IrCaO3F (P21/c) / DFT-r2SCAN / magnetic moment: 0.00 μB/atom
Ag2ReCl6 (silver hexachlororhenate) (P-31m) / DFT-r2SCAN / rigidity modulus: 8 GPa / Young's modulus: 22 GPa
ZnNbF6 (P42nm) / DFT-r2SCAN / density ρ: 4.08 g/cc / ΔE vs. competing phases: 59 meV per atom / E_coh per atom: 4.60 eV atom⁻¹
ZnNiAsBr (P3m1) / r²SCAN+rVV10 / formation energy per atom: -0.51 eV atom⁻¹
Sb2SiSe5 (P21/m) / r²SCAN+rVV10 / density ρ: 4.96 g/cc / ΔE vs. competing phases: 31 meV per atom / E_coh per atom: 3.33 eV atom⁻¹
V2TiO4 (Fd-3m), (310) surface plane / r²SCAN+U / ionization energy: 3.73 eV
PtCs2As2 (Cmcm) / DFT-r2SCAN / volume per atom: 34.5 Å³/atom
Ag2CoGe2Te5 (R-3m) / r²SCAN+rVV10 / volume per atom: 25.1 Å³/atom